Simulation summary

According to DFT-r2SCAN, CuCd2ScTe4 (R-3m) has a formation energy of -0.6 eV/atom.

According to r2SCAN+rVV10, KLiZnSe2 (I-4m2, No. 119) has a formation energy of -1.2 eV/atom.

At the DFT-r2SCAN level, ZrMoAl (Cmcm, No. 63) shows a formation energy of -0.4 eV/atom.

At the r2SCAN+U level, Li2MgSiO4 (Imma, No. 74) shows a formation energy of -2.8 eV/atom.

According to r2SCAN+rVV10, Na2RuIrO6 (C2/m) has a formation energy of -1.3 eV/atom.

According to DFT-r2SCAN, Ba2AgAuBi2 (P-6m2, No. 187) has a formation energy of -0.9 eV/atom.

At the r2SCAN+rVV10 level, Ca2BeP2 (Pbcm) shows a formation energy of -1.1 eV/atom.

According to DFT-r2SCAN, RuP4 (P21/c, No. 14) has a formation energy of -0.5 eV/atom.

At the DFT-r2SCAN level, Ti4Ni3Rh (Im-3m, No. 229) shows a formation energy of -0.4 eV/atom.

At the DFT-HSE06 level, NiF3 (P312) shows a formation energy of -1.9 eV/atom.

At the r2SCAN+U level, Li3Cr5O8 (Pm, No. 6) shows a formation energy of -2.1 eV/atom.

At the DFT-r2SCAN level, Li2ZnSnS4 (Pc) shows a formation energy of -1.1 eV/atom.

At the DFT-r2SCAN level, LiTbO2 (C2/m, No. 12) shows a formation energy of -3.1 eV/atom.

According to DFT-r2SCAN, LiCrS2 (P-3m1, No. 164) has a formation energy of -1.3 eV/atom.

According to DFT-r2SCAN, K3SbS3 (R3c, No. 161) has a formation energy of -1.1 eV/atom.

According to DFT-r2SCAN, LiB6C (C2/m, No. 12) has a formation energy of -0.1 eV/atom.